DFT results

- ordered In0.6Ga0.4P (100) surface [Imm2], 8.0 Å thick film: PBEsol ionization potential 5.3 eV
- MgVI4 [P2/m], two-dimensional (2D) nanosheet, number of layers: 1: LDA ionization potential 4.7 eV
- YHOS (010) surface [P21/m], 3.9 Å thick film: PBEsol ionization potential 5.2 eV
- Na2Li2PbSb2 (0001) surface [R-3m], 8.4 Å thick film: TASK ionization potential 2.2 eV
- Hf2N2Se (100) surface [Immm], 3.6 Å thick film: HLE16 ionization potential 6.2 eV
- Sn2PtS4Se2, v_{Sn}^× (next to 3 S and 3 Se) in a sheet, 27-atom supercell: SCAN+rVV10 (remark: doubtful) ionization potential 6.3 eV
- lithium arsenide (Li3As) [P63/mmc], (0001) surface plane, 3.9 Å thick film: TASK ionization potential 2.6 eV
- ordered InSe0.75S0.25 [Pm], two-dimensional (2D) nanosheet, number of layers: 2: HSE06+D3 (remark: doubtful) ionization potential 6.3 eV
- Ag2PbBr4 (110) surface [C2/m], 4.2 Å thick film: HSE06 ionization potential 7.0 eV
- Sn3O4 [Pbam], (100) surface, 18.2 Å film: HSE06 ionization potential 5.6 eV
- Ca2WO5 (001) surface [C2], 5.4 Å thick film: BLYP ionization potential 4.6 eV
- Li2PdI6 [P-31m], two-dimensional (2D) nanosheet, number of layers: 2: mBEEF ionization potential 6.6 eV
- lithium scandium tetrafluoride (LiScF4) [I41/a], (001) surface plane, 7.5 Å thick film: PBEsol ionization potential 9.2 eV
- Cd4HgSSe4 (100) surface [Imm2], 8.6 Å thick film: HISS ionization potential 6.5 eV
- RbKSb2S4 (100) surface [C2], 19.0 Å thick film: HISS ionization potential 5.5 eV
- Zn3SSeTe [Imm2], (100) surface, 4.0 Å film: HSE06@PBE ionization potential 5.8 eV
- BaI2O6 (110) surface [C2/c], 12.3 Å thick film: PBEsol ionization potential 6.3 eV
- PbSnSe2 (101) surface [P4/nmm], 8.0 Å thick film: HSE06 ionization potential 4.6 eV
- ordered PbSe0.4Te0.6 (11-20) surface [R-3m], 4.5 Å thick film: r2SCAN ionization potential 4.9 eV
- ordered MgS0.5Te0.5 (11-20) surface [R3m], 10.6 Å thick film: mTASK ionization potential 5.8 eV
- ReOF2, two-dimensional (2D) nanosheet: HSE06 (remark: doubtful: the k-points may have missed a band edge, or a crossing of bands) ionization potential 7.4 eV
- Ca2ZnO3 (001) surface [Immm], 14.5 Å thick film: HSE06 ionization potential 3.6 eV
- Pb2SeO4F2 (001) surface [C2/c], 8.3 Å thick film: r2SCAN+rVV10 ionization potential 6.5 eV
- K2BeO2 (010) surface [P21/c], 5.7 Å thick film: HSEsol ionization potential 3.5 eV